According to r2SCAN, Pb3MgSe2Te2 in #160 ((10-10) biaxial strain, ε = +2%) has an energy relative to the unstrained cell of 4.854 meV/atom and a mean in-plane stress, positive in tension of 1.194 GPa. According to PBEsol, SrAl2C2 in #164 has a bulk modulus of 121 GPa.